formula	symmetry	method	remark	mixing energy relative to AgInSb and AgSnSb in the Ima2 structure [meV per atom]
Ag4In3Sb4Sn	Pm	optB88-vdW	doubtful: it includes the strain energy of another functional's geometry	-0.767